Simulation summary

Compound & Space group & Functional & Calculated energy band gap [eV] \\
\hline
Ca$_{2}$PaN$_{3}$ & No. 63 & HSE & 1.8 \\